First-principles data

[OFR2] PdAu2CuIn2 (P3m1) (remark: doubtful: it includes the strain energy of another functional's geometry): ΔEf = -0.19 eV atom⁻¹
[MACE-MPA-0 (machine-learned potential)] FeCoPtNi (Pmmm): ΔEf = -0.14 eV atom⁻¹